Relaxed structures from a DFT study of a Ga vacancy near the interface of Al2O3 on Ga-terminated GaAs(001)

They can include metastable forms and reference structures, such as a clean host or a free molecule. Learned potentials proposed many of the starting structures, and made any amorphous part.

A periodic cell (Al56As48Ga55H2O95, charge +1), relaxed in r2SCAN:
256
Lattice="11.3358 0 0 0 11.3358 0 -0.0466 0.1965 31.2178" pbc="T T T"
O 1.769 4.099 0.246
Ga 8.677 8.689 0.175
Ga 2.595 8.817 0.249
Ga 8.174 2.74 0.293
Ga 0.144 11.249 0.324
Ga 5.801 5.503 0.353
Ga 5.276 0.47 0.503
Ga 2.877 2.899 0.98
As 9.825 4.291 1.406
As 1.273 7.151 1.491
As 7.07 7.266 1.507
As 4.11 10.056 1.725
As 9.9 10.058 1.749
As 1.345 1.336 1.919
As 6.966 1.454 1.898
As 4.372 4.434 1.974
Ga 8.46 5.736 2.936
Ga 11.226 2.959 3.008
Ga 5.613 8.601 3.023
Ga 2.696 5.833 3.053
Ga 11.296 8.531 3.061
Ga 8.452 0.035 3.211
Ga 2.78 11.345 3.309
Ga 5.7 2.961 3.35
As 9.845 1.557 4.524
As 1.326 4.344 4.471
As 9.846 7.125 4.462
As 4.162 7.217 4.48
As 4.197 1.504 4.63
As 7.128 4.431 4.59
As 1.313 9.922 4.597
As 7 9.955 4.551
Ga 11.249 0.093 5.931
Ga 11.257 5.743 5.914
Ga 5.581 5.794 5.92
Ga 8.437 8.53 5.929
Ga 5.617 0.071 5.994
Ga 2.729 2.939 5.956
Ga 8.466 2.945 5.987
Ga 2.77 8.564 5.979
As 9.84 9.993 7.346
As 1.326 1.495 7.375
As 7.028 1.52 7.381
As 9.868 4.349 7.392
As 4.17 4.359 7.354
As 1.334 7.149 7.369
As 6.997 7.169 7.384
As 4.174 9.993 7.381
Ga 2.757 0.069 8.781
Ga 8.434 0.076 8.769
Ga 5.581 2.93 8.779
Ga 11.244 2.908 8.793
Ga 2.743 5.747 8.786
Ga 8.421 5.746 8.791
Ga 5.575 8.588 8.796
Ga 11.268 8.594 8.779
As 4.173 1.479 10.189
As 9.829 1.484 10.217
As 1.316 4.33 10.191
As 6.991 4.348 10.222
As 4.139 7.183 10.218
As 9.84 7.182 10.198
As 1.36 9.992 10.24
As 6.997 10.018 10.184
Ga 5.609 0.087 11.622
Ga 11.271 0.085 11.624
Ga 2.718 2.883 11.551
Ga 8.386 2.89 11.623
Ga 5.542 5.77 11.622
Ga 11.257 5.765 11.614
Ga 8.383 8.584 11.579
Ga 2.745 8.56 11.704
As 4.106 4.285 12.934
As 9.805 4.349 12.991
As 6.983 7.199 13.041
As 9.807 9.99 12.992
As 1.329 1.528 13.053
As 6.957 1.514 13.095
As 1.332 7.102 13.136
As 4.243 9.992 13.101
Ga 2.853 0.16 14.409
Ga 8.513 0.15 14.409
Ga 5.507 3.024 14.449
Ga 11.256 3.032 14.426
Ga 8.259 5.616 14.4
Ga 11.103 8.513 14.421
Ga 2.817 5.623 14.497
Ga 5.796 8.728 14.545
H 3.886 6.392 15.37
As 1.272 10.079 15.649
As 9.784 1.673 15.812
As 6.608 4.638 15.867
As 9.623 7.042 15.873
As 4.06 1.631 15.958
As 1.312 4.337 15.979
As 7.278 10.146 16.034
As 2.176 8.061 16.742
Ga 5.157 7.873 16.751
Ga 7.985 3.01 16.888
Ga 0.045 0.333 17.015
Ga 5.758 0.372 17.128
Ga 11.246 5.893 17.29
Ga 2.377 2.709 17.55
Ga 8.237 8.285 17.494
O 3.603 8.447 17.84
O 6.857 1.745 17.903
O 0.793 7.701 17.859
O 6.425 7.839 18.135
O 1.252 1.279 18.171
O 10.972 10.59 18.45
O 8.601 3.659 18.483
O 4.741 10.885 18.565
O 11.176 5.058 18.928
O 9.539 8.191 18.88
Al -0.024 8.923 18.898
O 2.921 3.783 18.986
Al 3.599 9.591 19.382
O 1.896 9.945 19.377
Al 7.496 2.329 19.512
Al 0.977 11.441 19.593
Al 9.945 3.809 19.685
Al 6.041 7.696 19.927
Al 5.269 0.385 20.005
Al 4.406 3.645 20.126
O 6.309 3.658 20.096
Al 1.321 4.7 20.065
O 9.134 2.196 20.247
O 6.949 0.635 20.289
O 0.337 3.113 20.303
O 5.272 6.043 20.318
O 1.95 6.481 20.271
O 7.594 6.887 20.342
O 4.403 1.887 20.54
O 4.17 8.251 20.527
Al 9.088 7.738 20.596
O -0.004 8.525 20.646
O 6.329 9.352 20.589
Al 7.129 5.198 20.764
O 9.01 4.785 20.902
Al 3.622 6.487 20.901
O 10.921 11.276 20.857
O 1.846 0.94 21.003
O 4.183 10.742 21.055
O 3.3 4.562 21.247
O 8.865 9.356 21.281
Al 7.489 10.518 21.318
Al 9.77 1.143 21.401
Al 0.627 6.983 21.438
O 0.359 5.197 21.649
Al 3.434 0.932 21.698
Al 0.928 2.27 21.711
Al 10.53 9.783 21.685
O 9.975 7.045 22.059
Al 5.065 9.326 22.061
O 8.591 0.306 22.292
Al 9.993 5.193 22.401
O 6.803 5.216 22.526
O 10.789 1.901 22.637
O 3.605 6.616 22.757
O 2.147 2.81 22.854
O 6.045 7.901 22.932
O 6.469 10.385 22.884
Al 3.009 4.446 23.02
O 1.085 7.623 23.025
O 4.041 0.776 23.339
O 6.686 2.117 23.271
Al 5.422 6.202 23.273
O 9.033 3.836 23.371
O 3.681 9.368 23.36
O 10.837 9.692 23.394
Al 7.245 3.802 23.52
O 4.657 4.415 23.587
Al 7.683 0.372 23.817
Al 2.684 7.879 23.759
Al 10.683 7.545 23.87
O 10.687 5.757 24.033
Al 7.11 8.908 24.039
Al 9.87 2.456 24.058
Al 5.335 1.581 24.244
O 1.556 0.684 24.265
Al 3.127 10.856 24.376
Al 0.458 10.668 24.53
Al 1.578 2.595 24.636
O 2.094 4.466 24.58
O 8.273 10.175 24.559
O 8.854 7.788 24.674
O 8.796 1.388 24.892
O 11.198 3.074 25.003
O 5.302 6.318 25.025
O 1.856 9.665 25.001
O 6.448 0.522 25.236
O 6.806 4.204 25.172
O 4.619 2.639 25.429
Al 5.005 4.46 25.367
Al 10.898 4.79 25.446
O 2.403 7.173 25.451
Al 9.528 9.373 25.487
O 11.092 8.149 25.583
O 6.101 8.965 25.579
O 10.657 10.767 25.85
O 4.029 11.38 25.853
Al 2.291 5.463 26.047
Al 1.403 8.443 26.226
Al 5.861 7.339 26.311
O 2.045 2.292 26.387
O 9.407 5.121 26.357
Al 5.677 10.528 26.374
Al 7.818 1.16 26.465
Al 8.977 7.098 26.508
Al 3.716 1.701 26.572
Al 7.606 4.571 26.722
O 3.815 4.866 26.651
O 0.667 5.243 26.758
O 7.345 6.508 26.781
O 7.946 2.793 27.072
O 8.907 8.912 27.084
O 4.648 7.237 27.582
Al 10.56 11.081 27.58
O 6.711 11.479 27.627
O 9.102 0.688 27.828
Al 0.881 2.298 27.79
O 6.094 4.532 27.837
O 2.115 9.008 27.758
O 4.836 9.844 27.83
O 0.724 0.552 28.038
O 10.697 3.166 28.011
O 9.943 6.913 28.012
Al 10.403 5.176 28.139
O 4.372 1.652 28.184
Al 4.553 5.544 28.276
Al 3.772 8.531 28.397
Al 9.039 2.661 28.466
O 11.029 9.694 28.535
O 8.667 4.516 28.804
Al 9.673 8.546 28.776
Al 4.85 11.3 28.785
Al 1.446 10.345 28.934
O 1.896 2.85 29.118
O 3.05 5.409 29.093
Al 7.714 11.45 29.242
Al 6.985 4.864 29.33
O 3.046 11.291 29.3
Al 3.167 1.722 29.521
O 0.124 5.357 29.599
O 8.438 9.829 29.719
Al 1.743 4.593 29.79
O 5.708 6.041 29.756
O 8.3 1.844 29.904
O 3.544 8.495 30.077
O 6.025 11.442 30.098
H 10.789 0.946 30.402
O 9.798 7.719 30.486
O 1.197 10.139 30.719
O 3.965 1.975 31.048
O 6.913 4.222 30.959
Ga 10.876 6.259 31.16

A periodic cell (Al56As48Ga55H2O95, charge +1), relaxed in r2SCAN:
256
Lattice="11.3358 0 0 0 11.3358 0 -0.0466 0.1965 31.2178" pbc="T T T"
Ga 8.67 8.685 0.165
Ga 8.169 2.734 0.272
O 1.722 4.072 0.267
Ga 5.799 5.496 0.318
Ga 2.585 8.817 0.254
Ga 0.135 11.252 0.311
Ga 5.277 0.471 0.511
Ga 2.865 2.899 0.996
As 9.807 4.298 1.394
As 1.252 7.159 1.482
As 7.05 7.273 1.482
As 4.095 10.067 1.724
As 9.881 10.073 1.735
As 1.323 1.339 1.919
As 6.958 1.478 1.895
As 4.358 4.461 1.952
Ga 8.443 5.757 2.911
Ga 11.213 2.98 2.99
Ga 2.681 5.861 3.038
Ga 5.602 8.617 3.006
Ga 11.28 8.552 3.043
Ga 8.442 0.059 3.2
Ga 2.769 0.027 3.302
Ga 5.686 2.993 3.33
As 9.823 7.154 4.439
As 9.827 1.59 4.511
As 1.305 4.376 4.453
As 4.139 7.255 4.469
As 6.978 9.987 4.534
As 4.178 1.542 4.608
As 7.109 4.467 4.571
As 1.292 9.948 4.582
Ga 11.236 0.129 5.907
Ga 2.713 2.981 5.931
Ga 5.556 5.83 5.893
Ga 11.236 5.783 5.891
Ga 8.421 8.567 5.901
Ga 5.6 0.117 5.972
Ga 8.448 2.989 5.967
Ga 2.758 8.619 5.971
As 1.304 1.546 7.348
As 4.154 4.396 7.333
As 1.32 7.192 7.339
As 6.957 7.225 7.346
As 9.82 10.038 7.315
As 7.001 1.576 7.36
As 9.836 4.404 7.377
As 4.139 10.082 7.378
Ga 8.419 0.135 8.725
Ga 11.262 8.648 8.735
Ga 2.738 0.181 8.8
Ga 5.556 2.978 8.775
Ga 11.225 2.958 8.756
Ga 2.733 5.799 8.751
Ga 8.357 5.798 8.754
Ga 5.549 8.659 8.754
As 1.312 4.373 10.146
As 9.794 7.242 10.116
As 6.961 10.104 10.132
As 9.8 1.549 10.177
As 6.938 4.411 10.222
As 4.128 7.247 10.17
As 1.336 10.065 10.205
As 4.14 1.607 10.258
Ga 11.182 5.778 11.482
Ga 8.381 8.685 11.484
Ga 5.591 0.149 11.62
Ga 11.255 0.173 11.582
Ga 8.341 2.934 11.589
Ga 5.505 5.864 11.626
Ga 2.734 8.627 11.636
Ga 2.718 3.086 11.659
As 9.822 4.346 12.932
As 1.187 7.197 12.928
As 7.011 7.3 12.947
As 9.727 10.128 12.914
As 1.346 1.576 13.029
As 6.885 1.63 13.1
As 3.973 4.657 13.128
As 4.256 9.996 13.084
Ga 11.049 8.605 14.232
Ga 8.349 5.742 14.252
Ga 2.863 0.178 14.374
Ga 8.405 0.188 14.409
Ga 11.255 3.026 14.405
Ga 5.355 3.145 14.404
Ga 5.794 8.716 14.565
Ga 2.432 6.056 14.701
As 1.352 9.916 15.473
As 6.774 4.607 15.737
As 9.754 7.083 15.724
As 9.848 1.599 15.784
As 4.072 1.679 15.914
As 1.266 4.304 16.011
As 7.248 10.139 16.047
Ga 5.832 6.921 16.38
As 2.467 8.019 16.639
Ga 0.173 0.177 16.932
Ga 8.143 2.999 16.915
Ga 5.812 0.482 17.116
Ga 11.284 5.925 17.269
Ga 8.477 8.273 17.386
Ga 2.397 2.662 17.571
O 0.926 7.598 17.679
O 6.963 1.813 17.861
O 6.797 7.54 17.885
O 1.304 1.187 18.126
H 4.794 9.12 18.101
O 11.077 10.466 18.373
O 8.632 3.736 18.485
O 4.762 11.171 18.465
O 9.713 8.077 18.796
O 4.537 8.497 18.795
Al 0.192 8.811 18.847
O 11.155 5.106 18.925
O 2.892 3.738 19.037
O 1.886 9.811 19.416
Al 7.47 2.334 19.528
Al 6.101 7.715 19.624
Al 0.989 11.371 19.562
Al 9.936 3.838 19.7
Al 3.49 9.416 19.949
Al 5.213 0.398 20.008
Al 1.268 4.7 20.021
Al 4.404 3.598 20.148
O 6.285 3.698 20.057
O 9.103 2.207 20.246
O 6.913 0.603 20.282
O 0.322 3.102 20.255
O 5.267 6.22 20.268
O 1.995 6.401 20.309
O 7.631 6.901 20.253
Al 9.159 7.685 20.513
O 4.407 1.891 20.641
O 0.024 8.452 20.624
O 6.23 9.232 20.631
Al 7.106 5.261 20.745
O 10.898 11.24 20.778
O 8.993 4.806 20.907
O 1.834 0.901 20.971
Al 3.653 6.44 21.038
O 8.864 9.324 21.138
O 4.134 10.745 21.071
O 3.775 8.24 21.225
O 3.488 4.558 21.316
Al 7.44 10.433 21.291
Al 9.745 1.097 21.358
Al 0.666 6.944 21.459
O 0.334 5.165 21.631
Al 10.517 9.741 21.618
Al 0.923 2.254 21.665
Al 3.391 0.97 21.779
O 9.979 7.046 22.069
Al 5.091 9.161 22.226
O 8.586 0.229 22.254
Al 9.976 5.189 22.403
O 6.779 5.179 22.506
O 10.782 1.864 22.586
O 2.204 2.751 22.794
O 6.493 10.292 22.896
O 3.617 6.403 22.951
O 1.127 7.584 23.042
Al 3.129 4.412 23.072
O 6.08 7.803 23.076
O 6.704 2.062 23.271
O 9.031 3.811 23.349
O 10.854 9.659 23.335
O 4.048 0.739 23.402
Al 5.464 6.11 23.396
Al 7.232 3.761 23.509
O 3.765 9.314 23.584
O 4.753 4.272 23.707
Al 7.691 0.309 23.795
Al 10.705 7.534 23.85
Al 2.733 7.802 23.788
Al 9.869 2.422 24.017
O 10.694 5.742 24.027
Al 7.174 8.821 24.116
O 1.554 0.659 24.243
Al 5.36 1.559 24.273
Al 0.447 10.644 24.501
Al 3.14 10.811 24.459
Al 1.592 2.543 24.612
O 2.122 4.385 24.573
O 8.308 10.138 24.565
O 8.834 7.755 24.696
O 8.806 1.349 24.863
O 11.207 3.037 24.959
O 5.339 6.23 25.14
O 1.82 9.673 25.059
O 6.465 0.456 25.232
O 6.887 4.179 25.178
Al 10.912 4.75 25.42
O 4.725 2.571 25.545
Al 5.084 4.383 25.502
O 2.387 7.134 25.481
Al 9.542 9.341 25.51
O 11.081 8.125 25.575
O 6.158 8.917 25.653
O 10.657 10.745 25.838
O 4.034 11.341 25.928
Al 2.297 5.409 26.031
Al 1.395 8.42 26.242
O 9.441 5.099 26.349
Al 7.827 1.121 26.443
O 2.06 2.249 26.378
Al 5.895 7.299 26.384
Al 5.693 10.487 26.403
Al 9.006 7.067 26.518
Al 3.729 1.664 26.619
Al 7.666 4.538 26.733
O 3.785 4.802 26.694
O 0.677 5.183 26.745
O 7.387 6.476 26.854
O 7.959 2.749 27.061
O 8.921 8.881 27.1
O 4.633 7.203 27.606
Al 10.573 11.06 27.567
O 6.72 11.46 27.635
O 9.115 0.662 27.824
Al 0.895 2.272 27.78
O 6.074 4.497 27.786
O 2.118 8.975 27.78
O 4.857 9.807 27.875
O 0.736 0.528 28.034
O 10.707 3.136 28.002
O 9.992 6.89 28.008
Al 10.434 5.145 28.111
O 4.373 1.63 28.235
Al 4.525 5.509 28.283
Al 9.051 2.617 28.448
Al 3.772 8.504 28.422
O 11.037 9.674 28.529
O 8.652 4.488 28.75
Al 9.688 8.521 28.775
Al 4.847 11.274 28.811
Al 1.446 10.323 28.935
O 1.89 2.821 29.127
O 3.062 5.37 29.162
Al 7.716 11.433 29.239
Al 6.974 4.837 29.285
O 3.043 11.26 29.325
Al 3.156 1.694 29.549
O 0.119 5.324 29.596
O 5.713 6.018 29.722
O 8.443 9.818 29.716
Al 1.732 4.556 29.809
O 8.308 1.826 29.899
O 3.547 8.467 30.104
O 6.032 11.429 30.115
H 10.794 0.952 30.385
O 9.793 7.705 30.482
O 1.182 10.13 30.722
O 6.91 4.21 30.924
O 3.951 1.966 31.074
Ga 10.869 6.243 31.145

A periodic cell (Al56As48Ga55H2O95, charge +1), relaxed in r2SCAN:
256
Lattice="11.3358 0 0 0 11.3358 0 -0.0466 0.1965 31.2178" pbc="T T T"
O 1.764 4.107 0.249
Ga 8.672 8.686 0.181
Ga 8.166 2.738 0.296
Ga 2.577 8.821 0.26
Ga 0.128 11.255 0.323
Ga 5.79 5.502 0.351
Ga 5.268 0.47 0.516
Ga 2.865 2.903 0.992
As 9.81 4.292 1.41
As 1.255 7.155 1.498
As 7.054 7.268 1.504
As 4.094 10.057 1.73
As 9.885 10.064 1.752
As 1.324 1.342 1.919
As 6.954 1.461 1.904
As 4.357 4.444 1.98
Ga 8.439 5.738 2.94
Ga 11.205 2.96 3.018
Ga 5.594 8.6 3.031
Ga 2.675 5.84 3.065
Ga 11.273 8.534 3.071
Ga 8.431 0.036 3.221
Ga 2.756 11.349 3.312
Ga 5.679 2.965 3.358
As 9.818 1.562 4.532
As 1.298 4.35 4.477
As 9.819 7.13 4.466
As 4.132 7.23 4.49
As 4.169 1.51 4.633
As 7.104 4.438 4.596
As 1.287 9.93 4.602
As 6.971 9.961 4.558
Ga 11.218 0.095 5.94
Ga 11.226 5.747 5.925
Ga 5.542 5.792 5.924
Ga 8.405 8.532 5.936
Ga 5.584 0.078 6.006
Ga 2.699 2.943 5.964
Ga 8.435 2.95 5.997
Ga 2.745 8.586 5.997
As 9.804 9.998 7.349
As 1.29 1.503 7.38
As 6.99 1.529 7.39
As 4.142 4.351 7.365
As 9.828 4.357 7.404
As 1.311 7.155 7.367
As 6.938 7.183 7.377
As 4.129 10.031 7.411
Ga 2.714 0.117 8.833
Ga 8.392 0.081 8.773
Ga 5.534 2.914 8.813
Ga 11.207 2.907 8.799
Ga 8.34 5.745 8.778
Ga 2.721 5.757 8.787
Ga 5.53 8.605 8.809
Ga 11.243 8.598 8.772
As 9.762 7.194 10.137
As 9.784 1.486 10.221
As 1.295 4.331 10.176
As 6.927 4.345 10.242
As 4.103 7.192 10.227
As 1.318 10.001 10.246
As 6.939 10.048 10.191
As 4.126 1.516 10.289
Ga 11.151 5.74 11.502
Ga 8.354 8.615 11.546
Ga 11.233 0.097 11.633
Ga 8.315 2.868 11.629
Ga 2.696 2.993 11.657
Ga 5.525 5.813 11.653
Ga 2.719 8.585 11.715
Ga 5.532 11.373 11.707
As 9.804 4.292 12.947
As 1.127 7.15 12.972
As 6.988 7.242 13.004
As 9.729 10.031 12.984
As 1.333 1.51 13.058
As 6.861 1.54 13.136
As 4.019 4.499 13.105
As 4.249 9.865 13.211
Ga 8.323 5.668 14.273
Ga 2.834 0.103 14.417
Ga 8.372 0.091 14.438
Ga 11.195 2.937 14.417
Ga 11.02 8.531 14.389
Ga 5.389 3.056 14.493
Ga 2.386 5.771 14.52
Ga 5.685 8.396 14.782
As 1.24 10.014 15.593
As 9.74 1.573 15.806
As 6.736 4.628 15.768
As 9.626 7.025 15.845
O 2.658 7.163 15.764
As 4.04 1.6 15.997
As 1.214 4.228 15.996
As 7.151 10.049 16.038
Ga 5.422 6.742 16.67
Ga 8.057 2.995 16.884
Ga 0.068 0.258 16.994
As 2.385 8.305 17.015
Ga 5.791 0.372 17.149
Ga 11.288 5.892 17.264
Ga 8.172 8.227 17.431
H 4.326 6.064 17.54
Ga 2.389 2.695 17.59
O 0.763 7.677 17.745
O 6.897 1.766 17.905
O 6.489 7.64 18.087
O 1.228 1.256 18.168
O 11.062 10.47 18.438
O 8.681 3.661 18.467
O 4.814 10.989 18.658
Al 11.138 8.764 18.803
O 11.222 5.082 18.93
O 9.446 8.078 18.882
O 2.941 3.826 18.982
O 2.114 10.023 19.381
Al 7.585 2.354 19.492
Al 3.773 9.827 19.649
Al 1.039 11.38 19.568
Al 10.026 3.833 19.67
Al 5.989 7.657 19.824
Al 5.307 0.606 20.056
O 6.43 3.657 20.099
Al 4.478 3.9 20.13
Al 1.398 4.709 20.074
O 1.927 6.53 20.215
O 4.213 8.172 20.183
O 7.006 0.669 20.299
O 9.202 2.225 20.255
O 0.386 3.137 20.304
O 5.121 5.819 20.256
O 7.482 6.855 20.426
O 4.437 2.064 20.63
Al 8.992 7.706 20.615
O 0.029 8.534 20.568
O 6.317 9.303 20.652
Al 7.229 5.134 20.799
Al 3.577 6.538 20.834
O 10.964 11.28 20.824
O 9.068 4.817 20.894
O 1.898 0.931 20.984
O 4.291 10.85 21.13
O 8.881 9.366 21.218
O 3.125 4.594 21.256
Al 7.516 10.532 21.295
Al 9.819 1.139 21.388
Al 0.635 7.005 21.383
Al 10.558 9.769 21.615
Al 0.959 2.246 21.673
O 0.375 5.229 21.651
Al 3.446 1.089 21.767
O 9.973 7.081 22.052
Al 5.244 9.404 22.226
O 8.651 0.299 22.286
Al 10.041 5.217 22.401
O 6.815 5.21 22.537
O 10.837 1.897 22.63
O 3.716 6.787 22.654
O 2.217 2.706 22.842
O 6.557 10.454 22.905
Al 2.98 4.365 23.005
O 1.128 7.642 22.971
O 6.155 7.936 23.011
O 6.727 2.135 23.284
Al 5.436 6.243 23.259
O 10.869 9.673 23.338
O 4.087 0.803 23.381
O 9.074 3.85 23.365
O 3.771 9.412 23.369
Al 7.288 3.811 23.535
O 4.619 4.478 23.562
Al 2.724 7.928 23.719
Al 7.739 0.353 23.816
Al 10.741 7.579 23.829
Al 9.899 2.451 24.038
O 10.708 5.793 24.032
Al 7.256 8.833 24.147
O 1.58 0.666 24.282
Al 5.396 1.586 24.271
Al 3.17 10.88 24.387
O 2.075 4.428 24.546
Al 0.484 10.639 24.495
Al 1.582 2.555 24.645
O 8.347 10.178 24.589
O 8.844 7.789 24.701
O 8.835 1.388 24.886
O 1.903 9.635 24.936
O 11.21 3.073 24.999
O 5.314 6.338 25.017
O 6.495 0.515 25.249
O 6.812 4.224 25.169
Al 5.01 4.485 25.343
O 4.649 2.658 25.426
Al 10.896 4.796 25.432
O 2.42 7.161 25.396
O 11.124 8.172 25.547
Al 9.585 9.363 25.527
O 6.162 8.965 25.622
O 10.718 10.755 25.848
O 4.062 11.388 25.874
Al 2.291 5.455 26.003
Al 1.442 8.438 26.191
O 9.407 5.127 26.346
Al 5.863 7.337 26.326
O 2.067 2.292 26.39
Al 5.713 10.53 26.398
Al 7.855 1.15 26.465
Al 8.971 7.083 26.53
Al 3.748 1.721 26.579
O 3.812 4.874 26.623
Al 7.606 4.562 26.733
O 0.677 5.249 26.732
O 7.341 6.502 26.805
O 7.956 2.788 27.061
O 8.932 8.902 27.099
O 4.638 7.236 27.579
Al 10.593 11.087 27.579
O 6.741 11.48 27.64
O 2.131 9.021 27.722
O 9.136 0.696 27.812
Al 0.894 2.303 27.792
O 6.084 4.521 27.833
O 4.856 9.844 27.846
O 0.748 0.558 28.044
O 10.706 3.174 28.005
O 9.963 6.909 28.012
Al 10.41 5.17 28.14
O 4.385 1.658 28.196
Al 4.547 5.538 28.267
Al 3.773 8.536 28.395
Al 9.046 2.656 28.459
O 11.048 9.694 28.534
O 8.657 4.515 28.783
Al 9.693 8.546 28.791
Al 4.851 11.301 28.801
Al 1.462 10.344 28.938
O 1.902 2.853 29.122
O 3.047 5.399 29.081
Al 6.975 4.86 29.327
O 3.055 11.293 29.304
Al 7.717 11.449 29.259
Al 3.172 1.726 29.53
O 0.122 5.353 29.6
O 5.699 6.038 29.75
O 8.45 9.833 29.721
Al 1.743 4.594 29.793
O 8.301 1.842 29.896
O 3.498 8.501 30.064
O 6.028 11.441 30.11
H 10.77 0.941 30.392
O 9.799 7.718 30.488
O 1.193 10.152 30.721
O 6.905 4.219 30.953
O 3.959 1.978 31.059
Ga 10.874 6.252 31.169
